- freestanding (-101)-oriented monoclinic HfO2 (P21/c) thin film with a thickness of 8 cation layers, with 3 H2O taken up on each face per 35 Å² cell: one-shot HSE06 on r²SCAN+rVV10 orbitals and geometries (remark: not checked against measurements; sensitive to the arrangement of H; the k-mesh can miss a band edge) ionisation energy (mean of both faces) 7.08 eV, electron affinity (mean of both faces) 1.18 eV